double-layer WSSe with AbA BcB stacking order and Se-terminated outer surfaces (planes Se, W, S, S, W, Se), at -4% biaxial strain, sites lettered from the bottom, anions in capitals by rev-vdW-DF2 with spin-orbit coupling (remark: not checked against measurements) → VB splitting at K (top two bands) 62 meV, interlayer electrostatic potential difference (top minus bottom, averaged over each layer's atoms) -57.3 mV